{"formula": "Ru4LaB4", "sg": "P4_2/n, No. 86", "case": "r2SCAN-optimized geometry", "xc": "LAK + Boltzmann transport with a constant mean free path", "remark": "the same calculation in r2SCAN missed its lab check", "apparent carrier density 1/(e·abs(⟨R_H⟩)) at 295 K [×10²² cm⁻³]": 1.25, "carrier Hall mobility normalised to a mean free path of 1 nm at 295 K [cm2/V·s]": 2.72}
{"formula": "amorphous SiO2 with 4.1 OH per nm²", "case": "C atom (in C2H6HfO2; bonded to 3 H and O; 0.9 Å above the adsorbate-free surface's top heavy atom) of the adsorbed product of the step O-H* + O-Hf(OMe)3* → (O)2Hf(OMe)2* + MeOH (earlier: Hf(OMe)4 monomer binds at O-H and loses OMe as MeOH), coverage 0.69 per nm²", "xc": "r2SCAN+rVV10", "remark": "one small patch, and a learned potential made the glass; the surface is metastable, as it has a lower form; the product may have lower forms", "distance from C to its nearest bonded H neighbour [Å]": 1.09, "longest C–H bond length [Å]": 1.10, "interatomic distance between bonded C and O atoms [Å]": 1.41}